Simulation summary

HSE06 on r²SCAN+rVV10 geometries run on ZrO2:Sc (6.25 cat%) in the monoclinic P21/c phase with compensating V_O on 1.56% of sites, clamped to the polar phase's (001) plane at -3% biaxial strain, in its own lowest orientation, one quasi-random Zr30Sc2O63 cell (remark: not checked against measurements) finished: highest occupied energy level vs. that of the ferroelectric Pca2_1 film, aligned on the anions = -0.19 eV, conduction-band offset relative to the polar Pca21 film (anion-aligned) = 0.01 eV
PBEsol ΔSCF on r²SCAN geometries run on InGaZnO4 in P2/m, Y on Ga's site, Ga and Zn ordered in rows, charge 0, atom: Ga with 5 O at 1.86 to 2.20 Å, 4.6 Å from the defect (remark: such values missed their lab check, which had only other elements) finished: Ga 2p core-level binding energy shift from the defect-free crystal = -0.08 eV
r²SCAN+rVV10 run on Mo(C6H6)2 adsorbed on amorphous SiO2 with 4.1 F per nm², coverage 0.69 per nm², intact (remark: one small patch, and a learned potential made the glass; the surface is metastable, as it has a lower form) finished: total Bader charge summed over the adsorbate atoms, net of nuclear charge = 0.06 e, adsorbate-induced shift of the vacuum level = -0.14 eV
r²SCAN+rVV10 on rescaled rev-vdW-DF2 geometries run on Ge in place of one Mo atom 1.4 Å below the Mo(100) surface (remark: the same calculation in rev-vdW-DF2 missed its lab check on pure metals; run without spin, though it may be magnetic) finished: E_sub (Ge replacing Mo, solid Ge and Mo as references) = 0.36 eV, segregation energy relative to the equivalent site 4.6 Å below the surface (negative if this site is favored) = -0.01 eV
r²SCAN on HSE06 geometries run on HfSiO4 in I41/amd, vacancy of Hf, charge +2, spin 1, about C2 symmetry, nucleus: Si with 4 O at 1.62 to 1.63 Å, 3.38 Å from the atom with the most spin (remark: the state is in doubt; the isotropic part lacks core polarization) finished: ²⁹Si Fermi contact term = 2.29 MHz, anisotropic ²⁹Si hyperfine constant b (A∥ = a + 2b) = -0.28 MHz
r²SCAN-D4//ωB97X-D3(BJ) run on the gas-phase dissociative ionization e⁻ + Si(O)MeCl → SiOCl + CH3⁺ + 2 e⁻ (remark: not checked against measurements) finished: Eth (thermochemical, 0 K) = 13.52 eV
LAK on r²SCAN geometries run on a-Ga-Zn-O (cation ratio Ga:Zn = 2:1), Ga atom (bonded to 4 O; 3.51 Å from the defect) at interstitial H (charge -1; as H on metal; nearest metals Ga at 1.6 Å, Zn at 1.8 Å, Ga at 2.9 Å, Ga at 3.2 Å and Zn at 3.2 Å) (remark: such values missed their lab check; a learned potential made the glass; usually not the lowest form at this charge; includes a lasting rearrangement of the glass) finished: ⁷¹Ga quadrupole coupling constant (C_Q) = 11.7 MHz
PW6B95-D3(BJ)//ωB97X-D3(BJ) run on gas-phase reaction Si(CH3)3(OCH3) + Si(NH2)(OSiH3)3 → Si(CH3)3(NH2) + Si(OCH3)(OSiH3)3, second reactant: a molecular model of an amino group on oxide; surface modeled: silicon oxynitride (remark: not checked against measurements) finished: enthalpy of reaction at 298 K = 3.0 kJ mol⁻¹
r2SCAN run on Heusler Ni2HfAl (remark: not checked against measurements) finished: spin-summed Fermi surface area = 32.3 Å⁻², ⟨vF⟩ = 4.38 ×10⁵ m/s, DOS at EF = 0.666 states/(eV atom)
r²SCAN ΔSCF on r²SCAN+rVV10 geometries run on adsorbate-free cubic-phase TaN(100) with structural distortion, surface Ta atom (bonded to 5 N, and to O of the adsorbate; 0.6 Å below the adsorbate-free surface's top heavy atom) beside intact adsorbed H2O2, coverage 0.65 per nm² (remark: its lab check passed, but had no case like this; the thin slab distorts; the surface is metastable, as it has a lower form; the slab is probably too thin, so it may be 0.4 eV off; at best metastable, as a reacted form is lower) finished: Ta 4f7/2 chemical shift referenced to the substrate's own Ta 4f7/2 line = -0.14 eV, initial-state contribution to the Ta 4f7/2 core-level shift relative to the substrate peak = -0.28 eV, final-state (screening) contribution to the Ta 4f7/2 binding energy shift from the substrate line = 0.14 eV
PBEsol ΔSCF on r²SCAN+rVV10 geometries run on gaseous 1-methylcyclopentadiene (MeCpH), C atom (bonded to H and 2 C; C-C 1.35 to 1.50 Å), isolated molecule finished: C 1s CEBE (vs. vacuum, calibrated to one measured line) = 289.85 eV, shift in C 1s core ionisation energy relative to carbon attached to 4 H in CH4 gas = -0.99 eV
r²SCAN+rVV10 run on β-Si3N4(0001) surface terminated with 6.0 NH2 and 6.0 NH per nm², band of the rock of NH2 bonded to two Si (one mode per cell) at the reacting site after the step N-MoCl4* + NH3 → N-MoCl3(NH2)* + HCl (earlier: MoCl5 binds at N-H and loses Cl as HCl; one surface proton had also moved), 1.5 nm² cell (remark: such values missed their lab check in r2SCAN+rVV10; the product may have lower forms; less sure, as it couples to atoms that were held) finished: harmonic vibrational wavenumber ν̃ = 775 cm^-1
r²SCAN with half a core hole run on amorphous In-Ga-Zn oxide (In:Ga:Zn = 5:1:3), O atom (neighbours Ga at 1.84 Å (which has 4 O), Zn at 1.94 Å (4 O), In at 2.08 Å (5 O); 3.46 Å from the defect) at an O vacancy (charge +2; the missing O was bonded to 3 In and 1 Zn; nearest metals Zn at 2.1 Å, In at 2.5 Å, In at 2.8 Å, In at 2.9 Å and Zn at 3.2 Å) (remark: such values missed their lab check; a learned potential made the glass; includes a lasting rearrangement of the glass) finished: O K-edge XAS onset shift vs. the same atom in the defect-free structure = -0.33 eV, O K-edge XAS centroid shift vs. the same atom in the defect-free structure = 0.19 eV
unimolecular rate theory on PBE0-D3(BJ) run on gaseous Al(CH3)BrCl, 10 Pa in 100 Pa of N2 (remark: the same calculation in ωB97M-V missed its lab check on main-group rates) finished: log10 of the upper limit to the total single-step unimolecular decomposition rate in s⁻¹ at 100 °C = -28.8, log10 of the upper limit to the total single-step unimolecular decomposition rate in s⁻¹ at 200 °C = -19.1, log10 of the upper limit to the total single-step unimolecular decomposition rate in s⁻¹ at 300 °C = -12.9, log10 of the upper limit to the total single-step unimolecular decomposition rate in s⁻¹ at 400 °C = -8.7, temperature at which the upper bound on the total single-step unimolecular decomposition rate constant reaches 0.01 s⁻¹ = 690 °C
rev-vdW-DF2//r²SCAN+rVV10 run on H-terminated Si(100)-(2×1), one H per dimer atom, etch step (*Si)SiF3 + HF(g) → *SiH + SiF4(g) (HF breaking the last Si-Si back bond; once the site has reacted with 2 HF), 1.18 nm² cell (remark: r2SCAN+rVV10 missed its lab check on barriers) finished: activation energy Ea, referenced to the adsorbed state = 1.45 eV, transition-state energy relative to the separated reactants = 1.24 eV, reverse barrier from the adsorbed products = 2.85 eV, overall energy barrier, desorption included (largest energy rise from any state to any later state) = 1.45 eV
harmonic transition-state theory on r²SCAN+rVV10//rev-vdW-DF2 run on the reaction Al(CH3CH(CH2)CH3)2Cl* → Al(CH3CH(CH2)CH3)Cl* + CH3CH(CH2)CH3* on Al-terminated Al3Ta(110) (remark: the same calculation in rev-vdW-DF2 missed its lab check on barriers) finished: 300 °C reverse rate constant per site at unit coverages, log10(k/s⁻¹) = 12.4, reactive sticking coefficient at 300 °C (log10) = 0.0
ωB97X-D3(BJ) run on gas-phase reaction MoCl5 + cyclo[NHSiH2NHSiH2] → Mo(cyclo[NSiH2NHSiH2])Cl4 + HCl, second reactant: a molecular model of a silazane ring of two Si; surface modeled: silicon nitride finished: Mo–Cl bond distance (reacting bond, first reactant) = 2.28 Å, Mo–Cl Mayer bond order in the first reactant (reacting bond) = 1.13, q(Mo) (Hirshfeld, reactant 1) = 0.65 e
rev-vdW-DF2 run on reaction W(N(CH3)2)2* → W(CH3NCH2)(N(CH3)2)* + H* on Si-terminated tetragonal WSi2(112) finished: TS C···H distance (bond cleavage) = 1.58 Å, imaginary frequency of the transition state (magnitude, rigid slab) = 806 cm^-1, transition-state net Bader charge of the adsorbate = -0.64 e, ZPVE correction to the forward barrier height = -0.18 eV
r²SCAN with HSE06 band edges run on hafnium(IV) oxide in P4_2/nmc, sodium interstitial defect, in the growth that favours it most, with chemical potentials relative to the elements of -0.12 eV for Na (remark: a lower state may be missing; not checked against measurements) finished: defect formation energy ΔHD,q (q = +1, EF = EV) = -1.42 eV, formation energy with the Fermi level at midgap = 1.76 eV
optB88-vdW//rev-vdW-DF2 run on ZnF adsorbed on the Ru (0001) facet (remark: the same calculation in rev-vdW-DF2 missed its lab check) finished: ΔEf (vs. Zn(s), HF(g), H2(g)) = -1.11 eV
r2SCAN run on non-crystalline In–Ga–Zn oxide with [In]:[Ga]:[Zn] = 4:1:1, O atom (bonded to 3 In; 2.87 Å from the defect) at an O vacancy (charge +2; the missing O was bonded to 3 In and 1 Zn; nearest metals In at 2.3 Å, In at 2.4 Å, In at 2.4 Å, Zn at 2.7 Å and Ga at 3.6 Å) (remark: such values missed their lab check; a learned potential made the glass; includes a lasting rearrangement of the glass) finished: C_Q(¹⁷O) = 4.01 MHz, EFG asymmetry parameter η = 0.70
r2SCAN run on O-site N in amorphous In-Ga mixed oxide ([In]:[Ga] = 1:1), at an O site originally bonded to Ga at 1.88 Å, Ga at 1.90 Å, In at 2.18 Å, Fermi level at the conduction band minimum, against ½N2 and ½O2 (remark: a learned potential made the glass; not checked against measurements, and a related check on crystals missed; a single hole may be bound too weakly; one site in one model; may include the glass's own relaxation) finished: energy required to form the defect in charge state 0 = 4.52 eV
transition-state theory on r²SCAN+rVV10 run on adsorbate-free Si(001)-2×1 with one P atom on the nearest crystallographically similar top site not bonded to the site, reaction Si2H6(g) → Si2H5* + H* (dissociative adsorption) at the two atoms of one dimer (bare Si and bare Si), 2.36 nm² cell (remark: this method missed its lab check on barriers) finished: log10 of the gas-surface reaction rate in s⁻¹ per free site at a reactant gas pressure of 1 Torr and 400 °C = 3.8, log10 of the gas-surface reaction rate in s⁻¹ per free site at a reactant gas pressure of 1 Torr and 600 °C = 3.2, log10 of the gas-surface reaction rate in s⁻¹ per free site at a reactant gas pressure of 1 Torr and 800 °C = 2.9, log10 of the gas-surface reaction rate in s⁻¹ per free site at a reactant gas pressure of 1 Torr and 1000 °C = 2.7, common logarithm of the rate constant in s⁻¹ for the adsorbed reactant to cross the barrier at 400 °C = 10.0, common logarithm of the rate constant in s⁻¹ for the adsorbed reactant to cross the barrier at 600 °C = 10.3
PBEsol + Boltzmann transport with a constant relaxation time run on BaMg2 in P6_3/mmc, r2SCAN structure (remark: the same calculation in r2SCAN missed its lab check on Hall coefficients for a constant mean free path; so anisotropic that a polycrystal's value can lie far from the mean) finished: low-field Hall coefficient R0 for H ∥ a at T = 295 K = 5.83 ×10⁻¹⁰ m³/C, ordinary weak-field Hall coefficient at 295 K with the field along the c axis (negative for electron-like carriers) = 4.07 ×10⁻¹⁰ m³/C, direction-averaged initial slope dρ_H/dB of the ordinary Hall resistivity at 295 K (negative if electron-like) = 5.25 ×10⁻¹⁰ m³/C